Simulation summary

Crystal & Space group & Theory & Result \\
\hline
Sc$_6$MoO$_{12}$ (scandium molybdenum oxide) & R$\bar{3}$ & r2SCAN & electron density of states mass 12 m_e; effective density of conduction states at 300 K 1.1e+21 per cm³; distance to the next conduction band 0.04 eV; hole mass 2.7 m_e; hole density of states mass 3.4 m_e; effective density of valence states at 300 K 1.5e+20 per cm³ \\
SrZnSbF & P4/nmm & r2SCAN & gap slope with pressure 7.3 meV/GPa; calculated gap slope with log volume -0.37 eV; calculated least direct gap slope with log volume -0.37 eV; hydrostatic bulk modulus 50.4 GPa \\
Rb$_5$GaAs$_2$ (rubidium gallium arsenide) & R$\bar{3}$m & r2SCAN+rVV10 & nearest neighbours (Ga–As) 2.27 Å; nearest neighbours (Rb–As) 3.49 Å; nearest neighbours (Rb–Rb) 4.21 Å \\
intermetallic Y$_4$NiRh & C2/c & r2SCAN & reflectance (450 nm) 46 %; reflectance (550 nm) 48 %; reflectance (633 nm) 49 %; reflectance (650 nm) 49 % \\
GaRuF$_6$ (gallium ruthenium fluoride) & R$\bar{3}$ & HSE06 & calculated least direct gap 2.84 eV \\
norrishite (K$_{0.5}$Li$_{0.5}$MnSi$_2$O$_6$) & - & r2SCAN+U & formation energy -2.76 eV per atom \\
CaMnO$_2$ (calcium manganese oxide) & P2$_1$/m & r2SCAN+U & electron density of states mass 0.39 m_e; effective density of conduction states at 300 K 6.1e+18 per cm³; distance to the next conduction band of its spin 0.38 eV; hole mass 2.2 m_e; hole density of states mass 5.1 m_e; effective density of valence states at 300 K 2.9e+20 per cm³ \\
Cs$_3$Tl$_2$PuO$_6$ (cesium thallium plutonium oxide) & C2/m & r2SCAN+U & nearest neighbours (Pu–O) 1.92 Å; nearest neighbours (Tl–O) 2.53 Å; nearest neighbours (Cs–O) 2.90 Å \\
L12 Pt$_3$Ga & Pm$\bar{3}$m & r2SCAN & interband ε2 (3 eV) 16; interband ε2 (5 eV) 6.2 \\
Er$_3$Si$_3$O$_{10}$F & P2$_1$/c & r2SCAN & electrons per atom (filled shells, F 2p) 5.5; band centre from the valence band top (filled shells, F 2p) -3.77 eV \\
V$_4$OF$_{11}$ & P1 & r2SCAN+U & bulk modulus 30 GPa \\
Sc$_6$ZnP$_2$ (scandium zinc phosphide) & P$\bar{6}$2m & r2SCAN & formation energy -0.82 eV per atom \\
C$_{18}$H$_{17}$Cl$_2$NO$_5$ & P1 & r2SCAN+rVV10 & formation energy -0.20 eV per atom \\
BiSbAs & Cm & HSE06 & calculated band gap 0.00 eV \\
C$_{16}$H$_{32}$Co$_3$N$_6$O$_{16}$S$_2$ & P$\bar{1}$ & r2SCAN+rVV10 & mean Bader basin volume (N) 10.5 Å³; mean Bader basin volume (H) 4.9 Å³; mean Bader basin volume (Co) 9.8 Å³; mean Bader basin volume (C) 6.9 Å³; mean Bader basin volume (O) 15.4 Å³; mean Bader basin volume (S) 3.5 Å³ \\
Hf2ZrCo2Pd2As4 & Pm & r2SCAN & bulk modulus 143 GPa \\